When a film of Pm-3m TbZn (100) on Fm-3m TaN (100) is calculated with r2SCAN+rVV10, the ideal work of separation is 2.75 J m⁻², the shortest distance across the interface is 2.39 Å and the contact potential difference V_CPD is 0.0452 eV.